Formula, Symmetry, Case, Theory, Remark, Result
tetragonal BeCu2Br4, I-42m, "(100) slab, film thickness 11.2 Å", DFT (r2SCAN), -, computed smallest direct gap 2.685 eV
orthorhombic SrCrMn2F8, Cmmm, -, DFT-PBEsol, not the ground state; without LO-TO splitting, highest zone-center phonon 451 cm⁻¹